| Formula | Symmetry | Case | Functional | Result |
|---|---|---|---|---|
| Co2NiB | I-4 | - | DFT-PBEsol | net magnetization 0.64 μB/atom |
| NiCr2Te4 | I4_1/amd | substitutional Mg on the Cr site (Mg_{Cr}), substitution level 1/8 | vdW-DF2 | average DOS within approximately ±0.4 eV of the Fermi level 0.578 states/eV per atom; spin polarisation near the Fermi level 20.94 %; total spin moment ms of the cell 16.69 Bohr magnetons; largest local spin magnetic moment μ_spin 3.053 Bohr magnetons |